{"formula": "tetragonal K₃ZnH₅", "sg": "I4/mcm, tetragonal", "case": "electron carriers", "xc": "HSE06 with spin–orbit coupling", "S at carrier concentration 1e+18 cm⁻³ and T = 900 K [uV/K]": -704, "S at carrier concentration 1e+19 cm⁻³ and T = 900 K [uV/K]": -506, "S at carrier concentration 1e+20 cm⁻³ and T = 900 K [uV/K]": -309, "S at carrier concentration 1e+21 cm⁻³ and T = 900 K [uV/K]": -131}
{"formula": "cubic double perovskite Sr₂MgTeO₆", "sg": "Fm3̄m, cubic", "case": "hole carriers", "xc": "r2SCAN with spin–orbit coupling", "S at carrier concentration 1e+18 cm⁻³ and T = 900 K [uV/K]": 839, "S at carrier concentration 1e+19 cm⁻³ and T = 900 K [uV/K]": 640, "S at carrier concentration 1e+20 cm⁻³ and T = 900 K [uV/K]": 442, "S at carrier concentration 1e+21 cm⁻³ and T = 900 K [uV/K]": 244}
{"formula": "Ag2Mo3Te3O16", "sg": "C2", "case": "holes", "xc": "r2SCAN with spin–orbit coupling", "remark": "The holes are so heavy that they may hop rather than move in bands, which the calculation assumes", "S at carrier concentration 1e+18 cm⁻³ and T = 900 K [uV/K]": 778, "S at carrier concentration 1e+19 cm⁻³ and T = 900 K [uV/K]": 580, "S at carrier concentration 1e+20 cm⁻³ and T = 900 K [uV/K]": 381, "S at carrier concentration 1e+21 cm⁻³ and T = 900 K [uV/K]": 181}
{"formula": "orthorhombic CaCrO₄", "sg": "Cmcm, orthorhombic", "case": "electron carriers", "xc": "HSE06 with spin–orbit coupling", "S at carrier concentration 1e+18 cm⁻³ and T = 900 K [uV/K]": -867, "S at carrier concentration 1e+19 cm⁻³ and T = 900 K [uV/K]": -668, "S at carrier concentration 1e+20 cm⁻³ and T = 900 K [uV/K]": -470, "S at carrier concentration 1e+21 cm⁻³ and T = 900 K [uV/K]": -272}
{"formula": "orthorhombic YTeO₃(NO₃)", "sg": "Cmce, orthorhombic", "case": "electron carriers", "xc": "HSE06 with spin–orbit coupling", "remark": "The electrons are so heavy that they may hop rather than move in bands, which the calculation assumes", "S at carrier concentration 1e+18 cm⁻³ and T = 900 K [uV/K]": -814, "S at carrier concentration 1e+19 cm⁻³ and T = 900 K [uV/K]": -616, "S at carrier concentration 1e+20 cm⁻³ and T = 900 K [uV/K]": -417, "S at carrier concentration 1e+21 cm⁻³ and T = 900 K [uV/K]": -217}
{"formula": "tetragonal AgZn₂GaSe₄", "sg": "I4̄2m, tetragonal", "case": "electron carriers", "xc": "HSE06 with spin–orbit coupling", "S at carrier concentration 1e+18 cm⁻³ and T = 900 K [uV/K]": -380, "S at carrier concentration 1e+19 cm⁻³ and T = 900 K [uV/K]": -194, "S at carrier concentration 1e+20 cm⁻³ and T = 900 K [uV/K]": -66}
{"formula": "Zn₂SiO₄ phase III", "case": "hole carriers", "xc": "HSE06 with spin–orbit coupling", "S at carrier concentration 1e+18 cm⁻³ and T = 900 K [uV/K]": 807, "S at carrier concentration 1e+19 cm⁻³ and T = 900 K [uV/K]": 609, "S at carrier concentration 1e+20 cm⁻³ and T = 900 K [uV/K]": 411, "S at carrier concentration 1e+21 cm⁻³ and T = 900 K [uV/K]": 222}
{"formula": "monoclinic KB₂₁H₁₈", "sg": "C2, monoclinic", "case": "hole carriers", "xc": "r2SCAN with spin–orbit coupling", "remark": "The holes are so heavy that they may hop rather than move in bands, which the calculation assumes", "S at carrier concentration 1e+18 cm⁻³ and T = 900 K [uV/K]": 847, "S at carrier concentration 1e+19 cm⁻³ and T = 900 K [uV/K]": 649, "S at carrier concentration 1e+20 cm⁻³ and T = 900 K [uV/K]": 450, "S at carrier concentration 1e+21 cm⁻³ and T = 900 K [uV/K]": 254}
{"formula": "high-temperature hexagonal BaAl₂O₄", "case": "electron carriers", "xc": "HSE06 with spin–orbit coupling", "S at carrier concentration 1e+18 cm⁻³ and T = 900 K [uV/K]": -535, "S at carrier concentration 1e+19 cm⁻³ and T = 900 K [uV/K]": -338, "S at carrier concentration 1e+20 cm⁻³ and T = 900 K [uV/K]": -157}
{"formula": "orthorhombic YPS", "sg": "Pnma, orthorhombic", "case": "hole carriers", "xc": "r2SCAN with spin–orbit coupling", "remark": "The undoped crystal's own electrons and holes change the coefficient by 10 μV/K or more up to 10¹⁹ per cm³ at 600 K and up to 10²⁰ at 900 K, and the second set's often at heavier doping and lower temperature too. Those values, of which some even have their sign reversed, hang on the gap, and on giving electrons and holes the same relaxation time. r2SCAN usually makes a gap too narrow. HSE06 gives these bands a gap of 0.89 eV", "S at carrier concentration 1e+18 cm⁻³ and T = 900 K [uV/K]": -246, "S at carrier concentration 1e+19 cm⁻³ and T = 900 K [uV/K]": -126, "S at carrier concentration 1e+20 cm⁻³ and T = 900 K [uV/K]": 310, "S at carrier concentration 1e+21 cm⁻³ and T = 900 K [uV/K]": 166}
{"formula": "tetragonal Hf₃SiO₈", "sg": "I4̄2m, tetragonal", "case": "electron carriers", "xc": "r2SCAN with spin–orbit coupling", "S at carrier concentration 1e+18 cm⁻³ and T = 900 K [uV/K]": -837, "S at carrier concentration 1e+19 cm⁻³ and T = 900 K [uV/K]": -639, "S at carrier concentration 1e+20 cm⁻³ and T = 900 K [uV/K]": -441, "S at carrier concentration 1e+21 cm⁻³ and T = 900 K [uV/K]": -246}
{"formula": "tetragonal BaLa₂Se₄", "sg": "I4̄2d, tetragonal", "case": "hole carriers", "xc": "r2SCAN with spin–orbit coupling", "S at carrier concentration 1e+18 cm⁻³ and T = 900 K [uV/K]": 742, "S at carrier concentration 1e+19 cm⁻³ and T = 900 K [uV/K]": 544, "S at carrier concentration 1e+20 cm⁻³ and T = 900 K [uV/K]": 348, "S at carrier concentration 1e+21 cm⁻³ and T = 900 K [uV/K]": 159}
{"formula": "wurtz-stannite AgCd₂GaSe₄", "case": "hole carriers", "xc": "HSE06 with spin–orbit coupling", "S at carrier concentration 1e+18 cm⁻³ and T = 900 K [uV/K]": 658, "S at carrier concentration 1e+19 cm⁻³ and T = 900 K [uV/K]": 460, "S at carrier concentration 1e+20 cm⁻³ and T = 900 K [uV/K]": 269, "S at carrier concentration 1e+21 cm⁻³ and T = 900 K [uV/K]": 111}
{"formula": "orthorhombic Rb₂CrO₄", "sg": "Pnma, orthorhombic", "case": "hole carriers", "xc": "r2SCAN with spin–orbit coupling", "remark": "The holes are so heavy that they may hop rather than move in bands, which the calculation assumes", "S at carrier concentration 1e+18 cm⁻³ and T = 900 K [uV/K]": 880, "S at carrier concentration 1e+19 cm⁻³ and T = 900 K [uV/K]": 681, "S at carrier concentration 1e+20 cm⁻³ and T = 900 K [uV/K]": 483, "S at carrier concentration 1e+21 cm⁻³ and T = 900 K [uV/K]": 284}
{"formula": "corundum-type In2O3", "sg": "R-3c", "case": "electrons", "xc": "r2SCAN with spin–orbit coupling", "S at carrier concentration 1e+18 cm⁻³ and T = 900 K [uV/K]": -427, "S at carrier concentration 1e+19 cm⁻³ and T = 900 K [uV/K]": -235, "S at carrier concentration 1e+20 cm⁻³ and T = 900 K [uV/K]": -85}
{"formula": "monoclinic Mg₂Sn₂AsP₃", "sg": "C2, monoclinic", "case": "hole carriers", "xc": "r2SCAN with spin–orbit coupling", "S at carrier concentration 1e+18 cm⁻³ and T = 900 K [uV/K]": 713, "S at carrier concentration 1e+19 cm⁻³ and T = 900 K [uV/K]": 515, "S at carrier concentration 1e+20 cm⁻³ and T = 900 K [uV/K]": 322, "S at carrier concentration 1e+21 cm⁻³ and T = 900 K [uV/K]": 150}